Computed values

We ran PBEsol on Lu$_4$C$_3$ (I$\bar{4}$3d) and found that its direction-averaged hole mass m$_h$ (harmonic mean) is 0.113 mₑ, its G$_H$ is 46.91 GPa, its polycrystalline Young's modulus (Hill) is 122.3 GPa, its elastic modulus C$_{11}$ is 176.5 GPa, its elastic modulus C$_{12}$ is 67.43 GPa and its elastic modulus C$_{44}$ is 42.42 GPa.

We ran HSE06 on $\mathrm{Sb_{Si}}$ in Y$_2$Cr$_2$CSi$_2$ (C2/m) (site fraction 1/8) and found that its substitution energy is 0.84 eV.